Simulation summary

1. excess Rh atom in non-crystalline AlN, charge state +2, averaged over the lowest-energy site in each cell: r2SCAN meta-GGA (remark: this method missed its lab check; a learned potential made the glass; charge or spin leaves the guest in some cells) distance from Rh to its nearest atom 2.05 Å
2. an extra Rh atom in amorphous GeS2, charge 0, mean over cells' lowest sites: r2SCAN meta-GGA (remark: this method missed its lab check; a learned potential made the glass; the guest binds to a flaw of the glass in some cells) distance from Rh to its nearest atom 2.32 Å
3. excess Rh atom in non-crystalline HfAl2O5, charge state +1, averaged over the lowest-energy site in each cell: r2SCAN meta-GGA (remark: this method missed its lab check; a learned potential made the glass) distance from Rh to its nearest atom 2.05 Å
4. isolated Rh atom dissolved in borosilicate glass (B/Si = 4/15), charge state +1, averaged over the lowest-energy site in each cell: r2SCAN meta-GGA (remark: this method missed its lab check; the glass is a bond-switching model) distance from Rh to its nearest atom 2.30 Å